Computed values

According to r²SCAN, an O atom (bonded to 1 In and 2 Ga; 3.30 Å from the defect) at an O vacancy holding one H (charge +1; as H on metal; the missing O was bonded to 2 In and 1 Ga; nearest metals Ga at 1.8 Å, In at 2.3 Å, In at 2.7 Å, Zn at 3.2 Å and In at 3.5 Å) in low-density a-InGaZnO4 (ρ = 4.75 g/cm³) (remark: not checked against measurements; a learned potential made the glass; without the cell's charged background, about 0.2 eV higher per unit of positive charge; with the core hole its sign may differ) has an initial-state O 1s binding-energy shift (relative to its element's mean in the defect-free film) of 0.35 eV and an initial-state O 1s binding-energy shift (relative to the same atom without the defect) of 0.28 eV.